La₂TaNbO₈ (C2, no. 5) by DFT-PBEsol (remark: doubtful) → conduction-band effective mass 2.28 m_0
silver aluminum telluride (I-42d, no. 122), +1.5% biaxial strain in the (001) plane by SCAN → directionally averaged hole effective mass (harmonic mean) 0.290 m_0